First-principles data

1. orthorhombic KNaTa2O6 (Amm2), V_{O}× (2-fold site), relative to the pure elements, supercell of 40 atoms: PBEsol E_form 5.83 eV
2. tetragonal CuBO2 (I-42d), Pb_{B}, substituted fraction x = 1/10: DD-RSH-CAM computed widest gap in the density of states around E_F 2.511 eV, M_tot per cell 1 μ_B, maximum local spin moment 0.148 μ_B